First-principles data

clean tungsten (110) surface, reaction Hf(OtBu)4 → Hf(OtBu)3* + OtBu* (Hf(OtBu)4 = tetrakis(tert-butoxo)hafnium) at a full inhibitor layer of butanal (bound by butanal → C4H7O* + ½ H2; 4.0 per nm²), surface cell area 1.48 nm² | rev-vdW-DF2//r²SCAN+rVV10 (remark: not checked against measurements; from a constrained structure, not a true saddle) | E$_{TS}$ − E(separated reactants): 5.10 eV | activation barrier from the adsorbed state: 5.70 eV | change in transition-state energy on inhibition, inhibited minus uninhibited, most favourable site on each surface: 7.34 eV
amorphous Si2N2O with 1.7 NH2, 3.4 OH and 3.4 NH per nm², reaction O-H* + MoF6 → O-MoF5* + HF, 1.18 nm² cell | r²SCAN+rVV10 (remark: this method missed its lab check on barriers; includes a surface proton's move; its edge-sharing tetrahedra may be unusually reactive; one patch of a glass that a learned potential made; the slab has a lower form) | activation barrier from the adsorbed state: 0.75 eV
a-InGaZnO (In:Ga:Zn = 5:1:6), O atom (bonded to 4 Zn; 2.91 Å from the defect) at an O vacancy holding one H (charge -1; as H on metal; the missing O was bonded to 2 In and 2 Zn; nearest metals In at 1.6 Å, In at 1.9 Å, In at 2.5 Å, Zn at 2.5 Å and Zn at 2.8 Å) | r2SCAN (remark: such values missed their lab check; a learned potential made the glass; it may ionize in a larger cell; metals trap two of the electrons, and in HSE06 such forms are almost never as stable as charge +1; includes a lasting rearrangement of the glass) | ¹⁷O quadrupolar coupling constant C_Q: -1.27 MHz | quadrupole asymmetry parameter η: 0.48
a-In-Zn-O (cation ratio In:Zn = 1:1), In atom (bonded to 6 O at 2.13 to 2.28 Å), defect-free quenched configuration #4 | LAK on r²SCAN geometries (remark: such values missed their lab check, which had only other elements; a learned potential made the glass; the sign means little, as η is near 1) | nuclear quadrupole interaction constant C_Q(¹¹⁵In): -89 MHz
adsorbate-free Ru(0001), surface Ru atom (bonded to 9 Ru, and to N of the adsorbate; 0.1 Å above the adsorbate-free surface's top heavy atom) beside intact adsorbed Hf(NEtMe)4, coverage 0.63 × 10¹⁴ cm⁻² | r²SCAN ΔSCF on r²SCAN+rVV10 geometries (remark: its lab check passed, but had no case like this) | Ru 3d5/2 core-electron binding energy (CEBE) from E$_F$ on a scale anchored to one measured line: 279.77 eV | ΔE$_B$(Ru 3d5/2) relative to the substrate line: -0.23 eV | ΔBE_initial(Ru 3d5/2) vs. substrate peak: -0.22 eV | final-state component of the Ru 3d5/2 CLS (referenced to the substrate line): -0.01 eV
reaction InClBr(g) + e⁻ → InBr(g) + Cl⁻(g) | PBE0-D3(BJ)//ωB97X-D3(BJ) (remark: not checked against measurements) | thermodynamic threshold energy at 0 K: -1.54 eV
α-Al2O3 (R-3c), vacancy of Al, charge -2, spin 1/2, about C1 symmetry, nucleus: Al with 6 O at 1.84 to 1.99 Å, 1.99 Å from the atom with the most spin | DD-PBE0 on HSE06 geometries (remark: the isotropic part lacks core polarization) | ²⁷Al Fermi contact coupling A$_{iso}$: -12.1 MHz | ²⁷Al anisotropic hyperfine constant b (A∥ = a + 2b): 1.04 MHz
diamond cubic Si (Fd-3m), C on Si's site next to Sb on Si's site, charge 0, C3v symmetry | PBEsol at r²SCAN's lattice | average distance between the defect C and its 3 neighbouring Si atoms in a supercell of 64 lattice sites sampled at a single k-point: 1.971 Å
cubic indium(III) oxide, Mg incorporated on the In sublattice (Mg$_\text{In}$), charge 0, spin 1/2, on the In site with 6 O at a mean 2.19 Å, about C2 symmetry, nucleus: O with 1 Mg at 2.09 Å and 3 In at 2.22 to 2.49 Å, with the most spin, mean of 2 alike | HSE06 (remark: a lower, rearranged state exists) | ¹⁷O principal hyperfine coupling constant (smallest in magnitude): 16.5 MHz | intermediate-magnitude principal value of the ¹⁷O hyperfine tensor: 17.9 MHz | ¹⁷O principal hyperfine coupling constant (largest in magnitude): -202 MHz | A$_{iso}$^core(¹⁷O): 64.1 MHz
rock salt-type AlN:Mg,Ti (25% Mg, 25% Ti, relative to all cations), zero stress, one Al$_{24}$Mg$_{12}$Ti$_{12}$N$_{48}$ special quasirandom structure (SQS) | PBEsol (remark: not checked against measurements) | unit-cell dimension a: 4.160 Å
Mo(110) with one threefold-site O atom per two top-layer Mo atoms (2×1 periodicity), O atom (in C8H8O2Ru; bonded to C, and to 2 Mo of the surface) of reacted tricarbonyl(1,3-cyclohexadiene)ruthenium (split into C8H8O2Ru (on Mo and O) and CO (on Mo)), coverage 0.89 × 10¹⁴ cm⁻² | r²SCAN+rVV10 (remark: other products may be lower) | O-C bond distance: 1.25 Å | shortest O(adsorbate)–Mo(surface) bond length: 2.35 Å | longest O–Mo bond length to the surface: 2.36 Å | height z (z = 0 at the top heavy atom of the adsorbate-free surface): 0.9 Å
tetragonal (P42/nmc) ZrO2 with Al on 12.5% of the cation sites and compensating vacancies on 3.12% of the O sites, stress-free, one quasi-random Zr28Al4O62 cell | r²SCAN+rVV10 (remark: this method missed its lab check; the polar phase is strongly distorted; the tetragonal cell is distorted, and is tetragonal only on average) | ΔE relative to the polar Pca2_1 phase: -36.6 meV per formula unit
reaction of Co(CH$_2$CHCH$_2$)(CO)$_3$ with HCOOH to form Co(HCOO)(CO)$_3$ and CH$_3$CHCH$_2$ in the gas phase | PBE0-D3(BJ)//ωB97X-D3(BJ) (remark: the same calculation in ωB97M-V missed its lab check on transition metals' reaction enthalpies) | ΔH of reaction at 298 K: -17.1 kJ/mol
transition state for gas-phase ligand exchange between WF$_6$ and SiH$_2$I$_2$ to give WF$_5$I and SiH$_2$FI, singlet PES | ωB97X-D3(BJ) | d(Si–F) of the forming bond: 1.79 Å | forming-bond Si-F Mayer BO: 0.61
isolated neutral K–Sn atom pair, lowest-energy electronic state found | scalar-relativistic r²SCAN | energy separation of the two lowest-lying electronic configurations found at an internuclear distance of 2.2 Å: 0.18 eV | energy separation of the two lowest-lying electronic configurations found at an internuclear distance of 2.4 Å: 0.66 eV
palladium bromide (C2/c, #15) | r²SCAN+rVV10//rev-vdW-DF2 (remark: not checked against measurements; counts from a falsely ferromagnetic state of an element; has imaginary modes) | formation enthalpy (from solid Pd and Br₂ gas): -0.59 eV/atom
a-InGaZnO (In:Ga:Zn = 2:3:1), Ga atom (neighbours O at 1.78, 1.85 and 1.90 Å; H at 1.59 Å; nearest metal In at 3.08 Å; 1.59 Å from the defect) at an O vacancy holding one H (charge -1; as H on metal; the missing O was bonded to 2 In and 1 Ga; nearest metals Ga at 1.8 Å, In at 2.2 Å, In at 2.2 Å, Ga at 3.4 Å and In at 3.5 Å) | HSE06 ΔSCF on r²SCAN geometries (remark: not checked against measurements; a learned potential made the glass; it may ionize in a larger cell; metals trap two of the electrons, and in HSE06 such forms are almost never as stable as charge +1; includes a lasting rearrangement of the glass; without the cell's charged background, about 0.2 eV higher per unit of positive charge) | Ga 2p XPS binding energy shift vs. the mean over Ga atoms in the defect-free film: 0.32 eV
[RuO$_2$F$_2$(OH)]− in water, trigonal bipyramidal, triplet | ωB97M-V/SMD//B3LYP-D4 with no outer waters | min. Ru-F Wiberg bond order (WBO): 0.40 | max. WBI(Ru–F): 0.41 | Wiberg bond index (WBI) of the Ru–oxo bond: 1.48 | WBO(Ru–OH): 0.68
gaseous MgF(OH), name: fluoro(hydroxo)magnesium | ωB97M-V without VV10//ωB97X-D3(BJ) | permanent dipole moment: 1.94 D
amorphous Ga-Zn oxide (Ga:Zn = 5:1), O atom (neighbours Ga at 1.81 Å (which has 4 O), Ga at 1.84 Å (4 O), Ga at 2.12 Å (5 O); H at 2.09 Å; 2.09 Å from the defect) at interstitial H (charge 0; as H on metal; nearest metals Ga at 2.0 Å, Ga at 2.1 Å, Ga at 2.3 Å, Ga at 2.5 Å and Ga at 3.0 Å) | HSE06 on r²SCAN geometries (remark: a learned potential made the glass; this form is never the stable one in HSE06) | local s spin magnetization inside the PAW sphere: 0.006 electrons | spin-up minus spin-down p occupancy of the atom's PAW sphere: 0.122 electrons
hafnium silicate (I4$_1$/amd, #141), O vacancy adjacent to an O vacancy (V$_\text{O}$–V$_\text{O}$), charge +1, spin 1/2, about C2v symmetry, nucleus: Si with 4 O at 1.62 to 1.65 Å, 5.43 Å from the atom with the most spin, mean of 2 alike | DD-PBE0 on HSE06 geometries (remark: the isotropic part lacks core polarization) | ²⁹Si isotropic hyperfine coupling constant: -11.3 MHz | anisotropic HF interaction constant b for ²⁹Si (defined by A∥ = a + 2b): -0.49 MHz
monoclinic HfO$_2$(001) film with TaN(001) top and bottom electrodes, Ta atom (bonded to 6 N at 2.02 to 2.44 Å and 2 Ta at 2.72 to 2.76 Å; 2.0 Å into the electrode from the electrode's outer plane) in a stack | r2SCAN (remark: one small model of the interface; the stack has a lower, rebuilt form) | Ta Bader charge (ground state): 1.78 e
polar orthorhombic (Pca21) ZrO2 with Gd on 6.25% of the cation sites, Sc on 6.25% of the cation sites and compensating vacancies on 3.12% of the O sites, stress-free, one quasi-random Zr28Gd2Sc2O62 cell, uniform polarization reversal with oxygen crossing the cation planes, through Pbcm | PBEsol (remark: the same calculation in r2SCAN+rVV10 missed its lab check; a more distorted form of the stress-free polar phase is lower; real films switch at far lower fields) | intrinsic coercive field for forward switching, from the steepest slope of the energy path: 16.9 MV/cm | E$_c$ (intrinsic, max. path slope, backward): 16.9 MV/cm
pristine TiN(100), reaction [C4H7O]* + Mo(NtBu)2(NMe2)2 → NMe2* + [C4H7O]Mo(NtBu)2(NMe2)* (Mo(NtBu)2(NMe2)2 = bis(tert-butylimido)bis(dimethylamido)molybdenum) at a full inhibitor layer of butanal (bound by butanal → C4H7O* + ½ H2; 5.6 per nm²), less one molecule per cell,, surface cell area 1.78 nm² | optB88-vdW//r²SCAN+rVV10 (remark: not checked against measurements; an unconfirmed saddle) | E$_{TS}$ − E(separated reactants): 1.25 eV | activation barrier from the adsorbed state: 2.32 eV
the aqueous equilibrium [Co(NH3)(H2O)5]²⁺ ⇌ [Co(NH3)(OH)(H2O)4]⁺ + H⁺ | PBE0-D3(BJ)/SMD//B3LYP-D4 with 12 explicit outer waters (remark: the same calculation in ωB97M-V/SMD missed its lab check; the method's mean absolute error on like measurements is 2.2 log units; a structure keeps a stray imaginary mode) | pK_a at 25 °C: 7.4
aqueous cleavage of the Si-Si bond of Si(BH3⁻)(SiH3)(OH)-SiH3 (a cluster model of silicon with boron) by HF2⁻, 3 additional explicit water molecules, 1 M etchant, direct pathway without adduct formation | DLPNO-CCSD(T)/CBS//B3LYP-D4 plus ωB97M-V/SMD solvation (remark: this method missed its lab check; continuum solvation is poor at so high a charge) | free energy of activation ΔG$_{act}$ (25 °C, max. rise from reactants or any prior minimum): 95.1 kJ/mol | log10 k (Eyring, per bond, k in s⁻¹, 25 °C, 1 M etchant): -3.9
SiCl$_3$CH$_2$CHCH$_2$* → SiCl$_2$CH$_2$CHCH$_2$* + Cl* step on the Si-terminated IrSi(011) slab (axes b < a < c) | RPBE//rev-vdW-DF2 (remark: not checked against measurements) | Δ$_r$E for separately adsorbed species: -1.25 eV
baddeleyite-type hafnia, O vacancy adjacent to La incorporated on the Hf sublattice (V$_\text{O}$–La$_\text{Hf}$), on O bonded to 3 Hf at 2.08 Å on average, magnetization 0 μB per cell at charge -1 and 1 μB per cell at charge -2 | HISS + one-dimensional multiphonon theory with HSE06 coupling (remark: such values missed their lab check badly, and real capture can be far faster) | direct MPE electron capture cross section at 300 K (initial charge -1): 1.4e-17 cm²
interstitial O in a non-crystalline In-Ga-Zn mixed oxide (In:Ga:Zn = 1:2:1 by moles of metal), at a site where it rests at charge 0 as a peroxide ion, with O bonded to Ga at 1.91 Å, Zn at 1.94 Å, and O bonded to Ga at 1.87 Å | DD-PBE0 (remark: a learned potential made the glass; not checked against measurements, and a related check on crystals missed; one site in one model) | E$_c$ − ε(2-/0): 1.56 eV | ε(2-/0) − E$_v$: 2.28 eV
Ni(CH$_2$CHCH$_2$)* → Ni(CH$_2$CHCH)* + H* on Al/Ni-terminated NiAl(110) | rev-vdW-DF2 | C-H separation at the saddle point for the dissociating bond: 1.62 Å | magnitude of the imaginary vibrational wavenumber at the saddle point, slab kept rigid: 939 cm-1 | net atomic Bader charges summed over the adsorbate in the transition state: -1.03 e | E$_{ZPE}$(TS) − E$_{ZPE}$(IS): -0.18 eV
B_Al–Sc_Al defect pair at the (10$\bar{1}$0) 180° domain wall in wurtzite AlN, IDB*, zigzag orientation, q = 0, defect components at r$_1$ = (0.333, 0.667, 0) and r$_2$ = (-0.667, -0.333, 0) (non-polar parent cell), wall cross-section 93 Å² per defect | r²SCAN on r²SCAN+rVV10 geometries (remark: not checked against measurements) | E$_{bind}$ (defect–wall, positive when attractive): 0.196 eV | defect energy offset between the two domains, magnitude: 0.000 eV
one Ar atom on free-standing graphene with a divacancy whose 4 rim atoms are replaced by N | HSE06-D3(BJ) on r²SCAN+rVV10 geometries (remark: r2SCAN+rVV10 missed its lab check on the few such cases measured; partly strain, at r2SCAN+rVV10's lattice constant) | permeation transition-state energy relative to the gas phase: 6.91 eV | through-plane migration barrier (physisorbed state → TS): 7.02 eV